dried amorphous SiO2, with strained, exposed Si and 1.4 free OH per nm², C atom (in C9H24N3Zr; bonded to 3 H and N; C-N 1.44 Å; one of 2 alike) of reacted Zr(NEtMe)4 (split into C9H24N3Zr (on O and Si) and C3H8N (on Si)), coverage 0.69 per nm² by HSE06 ΔSCF on r²SCAN+rVV10 geometries (remark: not checked against measurements; one small patch, and a learned potential made the glass; the surface is metastable, as it has a lower form; other products may be lower) => C 1s core-level shift (CLS) referenced to C bonded to 3 H and N in a free Zr(NMeEt)4 molecule 0.16 eV
hydroxylated (-111) face of monoclinic-phase HfO2 bearing 2.3 terminal and 2.3 bridging OH groups per square nanometer, C atom (bonded to 3 H and C; one of 2 alike) of intact adsorbed acetylacetone (enol), surface concentration Γ = 0.76 nm⁻² by r²SCAN ΔSCF on r²SCAN+rVV10 geometries (remark: not checked against measurements; at best metastable, as a reacted form is lower; a bond of the surface opens) => C 1s XPS chemical shift vs. C bonded to 3 H and one C (1.49 Å bond to its heavy neighbor) in gaseous acetylacetone -1.56 eV, initial-state part of the C 1s shift (relative to C bonded to 3 H and C in gaseous Hacac, 1.49 Å from its heavy neighbour) -0.39 eV, final-state (screening) part of the C 1s shift (relative to C bonded to 3 H and C in gaseous Hacac, 1.49 Å from its heavy neighbour) -1.17 eV